## Sc2AlF9 in #164, -2.4% biaxial strain parallel to (0001)
DFT-PBEsol results
E_strain: 6.128 meV/atom
average in-plane normal stress (+ tensile, − compressive): -2.814 GPa